Simulation summary

struvite-type TlMgPO4·6H2O; r2SCAN+rVV10; Vzz at the Tl nucleus: -6.87 ×10²¹ V/m²; EFG asymmetry parameter η at the Tl site: 0.46; Vzz at the Mg nucleus: 0.53 ×10²¹ V/m²; EFG asymmetry parameter η at the Mg site: 0.44; absolute value of the nuclear quadrupole coupling constant of magnesium: 2.55 MHz; highest NQR transition frequency for Mg: 0.740 MHz
GaOF (space group Pmmn); r2SCAN+rVV10; mean Bader atomic volume of gallium: 6.9 Å^3; mean Bader atomic volume of oxygen: 11.7 Å^3; mean Bader atomic volume of fluorine: 13.2 Å^3
Ca2SnIrO6 (space group P21/c); DFT (r2SCAN); E_form: -2.14 eV per atom
thallium hexachlorostannate (space group Fm-3m); r2SCAN+rVV10; energy spacing of the two uppermost valence bands: 0.00 eV
K7BaLu2B15O30 (space group R32); DFT (r2SCAN); bulk modulus B0: 59 GPa
NbO-type tungsten mononitride; DFT (r2SCAN); unscreened Drude plasma energy: 5.53 eV; lowest plasmon energy: 14.68 eV; fraction of incident sunlight absorbed by an opaque specimen: 49 %; luminous transmittance T_lum for a 10 nm thin film: 21 %; mean imaginary part of the interband dielectric function from 800 to 2500 nm: 5.7
alpha-AgCuPO4; DFT (r2SCAN); electron band mass: 29.00 m₀
Ba2PrOsO6 (space group Fm-3m); DFT (r2SCAN); net magnetic moment excluding 4f moments: 0.00 μB per formula unit